Q: What does LDA give for Ga2NP (space group P3m1) (+2.4% uniaxial strain along [0001])?
A: The volume is 15 Å³ per atom.